tetragonal CaCdO2 (#123) was studied in r2SCAN meta-GGA, where its ρ_calc equals 5.74 g/cm3, its energy relative to competing phases equals 2 meV atom⁻¹ and its cohesive energy (E_coh) equals 4.46 eV atom⁻¹. Within r²SCAN+rVV10, monoclinic RbTe9 (#5) (no spin) is found to have a ρ_calc of 5.24 g/cm3, a cohesive energy (E_coh) of 2.44 eV atom⁻¹ and a total density of states (TDOS) at EF of 0.23 per eV per atom. LaSBr (Pmn21) was studied in DFT (PBE), where its ρ_calc equals 4.58 g/cm3, its energy relative to competing phases equals 19 meV atom⁻¹ and its cohesive energy (E_coh) equals 5.03 eV atom⁻¹. In experiments on LaSBr (CeSI type, orthorhombic, Pbca), the density is 4.72 g/cm³ (X-ray density). Within r2SCAN meta-GGA, tetragonal Ca2RhH6 (#139) is found to have a ρ_calc of 3.59 g/cm3, a cohesive energy (E_coh) of 3.26 eV atom⁻¹ and a total density of states (TDOS) at EF of 0.069 per eV per atom. monoclinic KSb5S8 (#7) was studied in r²SCAN+rVV10, where its ρ_calc equals 4.15 g/cm3, its energy relative to competing phases equals -6 meV atom⁻¹ and its cohesive energy (E_coh) equals 3.31 eV atom⁻¹. Within r2SCAN meta-GGA, orthorhombic LuTc4P2 (#65) is found to have a ρ_calc of 9.80 g/cm3, an energy relative to competing phases of 17 meV atom⁻¹, a cohesive energy (E_coh) of 5.92 eV atom⁻¹ and a total density of states (TDOS) at EF of 0.35 per eV per atom. KBiHgSe3 (Cmcm) was studied in r²SCAN+rVV10, where its ρ_calc equals 6.60 g/cm3, its energy relative to competing phases equals 42 meV atom⁻¹ and its cohesive energy (E_coh) equals 2.71 eV atom⁻¹. Within r2SCAN meta-GGA, Nb2AlB2 (P4/mbm) is found to have a ρ_calc of 6.53 g/cm3, a cohesive energy (E_coh) of 6.33 eV atom⁻¹ and a total density of states (TDOS) at EF of 0.674 per eV per atom. La2ThIn (P4/mmm) was studied in r2SCAN meta-GGA, where its ρ_calc equals 8.18 g/cm3, its cohesive energy (E_coh) equals 4.34 eV atom⁻¹ and its total density of states (TDOS) at EF equals 1.329 per eV per atom. Within r2SCAN meta-GGA, rhombohedral Li2Ca2(CO3)3 (#146) is found to have a ρ_calc of 2.53 g/cm3, an energy relative to competing phases of 34 meV atom⁻¹ and a cohesive energy (E_coh) of 5.73 eV atom⁻¹. tetragonal LiCa2CuSb4 (#119) was studied in r²SCAN+rVV10, where its ρ_calc equals 5.48 g/cm3, its cohesive energy (E_coh) equals 3.31 eV atom⁻¹ and its total density of states (TDOS) at EF equals 0.497 per eV per atom. Within r2SCAN meta-GGA, BaMg2Sb2 (I4/mmm) is found to have a ρ_calc of 4.60 g/cm3, an energy relative to competing phases of 43 meV atom⁻¹ and a cohesive energy (E_coh) of 3.04 eV atom⁻¹. Measurements on BaMg2Sb2 (Al2CaSi2 type, P-3m1) find a density of 4.47 g/cm³ (X-ray density). BaB2C5 (C2) was studied in DFT (PBEsol), where its ρ_calc equals 3.46 g/cm3. orthorhombic TlReO4 (#36) (no spin) was studied in r2SCAN meta-GGA, where its ρ_calc equals 6.76 g/cm3 and its cohesive energy (E_coh) equals 5.14 eV atom⁻¹. In experiments on TlReO4 (phase not stated), the density is 6.89 g/cm³. hexagonal NaBeBO3 (#176) was studied in r2SCAN meta-GGA, where its ρ_calc equals 2.50 g/cm3, its energy relative to competing phases equals 33 meV atom⁻¹ and its cohesive energy (E_coh) equals 5.86 eV atom⁻¹. Within r2SCAN meta-GGA, hexagonal Hf6RuSb2 (#189) is found to have a ρ_calc of 12.45 g/cm3, an energy relative to competing phases of 13 meV atom⁻¹, a cohesive energy (E_coh) of 6.05 eV atom⁻¹ and a total density of states (TDOS) at EF of 0.63 per eV per atom. rhombohedral LuAlO3 (#161) was studied in r2SCAN meta-GGA, where its ρ_calc equals 8.30 g/cm3, its energy relative to competing phases equals 60 meV atom⁻¹ and its cohesive energy (E_coh) equals 6.85 eV atom⁻¹. In the lab, LuAlO3 (perovskite, Pnma) shows a density of 8.34 g/cm³ (single crystal). rhombohedral SiPCl (#160) was studied in r²SCAN+rVV10, where its ρ_calc equals 2.32 g/cm3, its energy relative to competing phases equals 18 meV atom⁻¹ and its cohesive energy (E_coh) equals 3.93 eV atom⁻¹. Within DFT (PBE), Cr3Si-type Mo3Be is found to have a ρ_calc of 8.70 g/cm3, an energy relative to competing phases of 117 meV atom⁻¹, a cohesive energy (E_coh) of 5.67 eV atom⁻¹ and a total density of states (TDOS) at EF of 0.82 per eV per atom. When Mo3Be (Pm-3n) is measured, the density is 8.425 g/cm³ (X-ray density). Within r2SCAN meta-GGA, CaPdAs (P-6m2) is found to have a ρ_calc of 5.78 g/cm3, an energy relative to competing phases of -31 meV atom⁻¹, a cohesive energy (E_coh) of 4.08 eV atom⁻¹ and a total density of states (TDOS) at EF of 0.42 per eV per atom. Within r2SCAN meta-GGA, LiFe2Co2P12 (C2/m) is found to have a ρ_calc of 4.38 g/cm3, an energy relative to competing phases of 20 meV atom⁻¹, a cohesive energy (E_coh) of 4.05 eV atom⁻¹ and a total density of states (TDOS) at EF of 0.28 per eV per atom. orthorhombic Li6Mg2Si3 (#71) was studied in r2SCAN meta-GGA, where its ρ_calc equals 1.60 g/cm3, its cohesive energy (E_coh) equals 2.66 eV atom⁻¹ and its total density of states (TDOS) at EF equals 0.344 per eV per atom. Within r2SCAN meta-GGA, tetragonal VBO4 (#141) is found to have a ρ_calc of 4.40 g/cm3, an energy relative to competing phases of 162 meV atom⁻¹ and a cohesive energy (E_coh) of 6.05 eV atom⁻¹. Th2SiC (R-3m) was studied in r2SCAN meta-GGA, where its ρ_calc equals 9.03 g/cm3, its cohesive energy (E_coh) equals 6.50 eV atom⁻¹ and its total density of states (TDOS) at EF equals 0.334 per eV per atom. tetragonal CaMnPtGe2 (#129) was studied in r2SCAN meta-GGA, where its ρ_calc equals 7.56 g/cm3, its energy relative to competing phases equals 25 meV atom⁻¹, its cohesive energy (E_coh) equals 4.42 eV atom⁻¹ and its total density of states (TDOS) at EF equals 0.36 per eV per atom. Within r2SCAN meta-GGA, Ba2ScSbO6 (Fm-3m) is found to have a ρ_calc of 6.42 g/cm3, an energy relative to competing phases of -126 meV atom⁻¹ and a cohesive energy (E_coh) of 5.72 eV atom⁻¹. Experiment gives Ba2ScSbO6 (tetragonal) a density of 6.54 g/cm³. NaCaLaTe3 (Imm2) was studied in r2SCAN meta-GGA, where its ρ_calc equals 4.77 g/cm3, its energy relative to competing phases equals 8 meV atom⁻¹ and its cohesive energy (E_coh) equals 4.06 eV atom⁻¹. Within r²SCAN+rVV10, monoclinic Li2SbAsTe4 (#8) is found to have a ρ_calc of 5.57 g/cm3, an energy relative to competing phases of 43 meV atom⁻¹ and a cohesive energy (E_coh) of 2.83 eV atom⁻¹. orthorhombic BaS3 (#18) was studied in r²SCAN+rVV10, where its ρ_calc equals 3.66 g/cm3, its energy relative to competing phases equals 59 meV atom⁻¹ and its cohesive energy (E_coh) equals 4.13 eV atom⁻¹. Measurements on BaS3 (P-421m) find a density of 3.94 g/cm³ (single crystal, X-ray density, X-ray diffraction). Within r²SCAN+rVV10, orthorhombic K2BeF4 (#62) is found to have a ρ_calc of 2.78 g/cm3, an energy relative to competing phases of -35 meV atom⁻¹ and a cohesive energy (E_coh) of 4.69 eV atom⁻¹. Within r²SCAN+D4, YGeTe3 (R-3) is found to have a ρ_calc of 5.30 g/cm3 and an energy relative to competing phases of -14 meV atom⁻¹. rhombohedral BaNb2WSe6 (#155) was studied in r²SCAN+rVV10, where its ρ_calc equals 6.45 g/cm3 and its cohesive energy (E_coh) equals 5.24 eV atom⁻¹.